Simulation summary

Crystal & Case & Functional & d_min(C–O) [Å] & d_min(C–N) [Å] \\
\hline
gaseous dmap⁺ & singlet, rearranged, cation of: 1-dimethylamino-2-propoxyl radical & ωB97X-D3(BJ) & 1.212 & 1.492 \\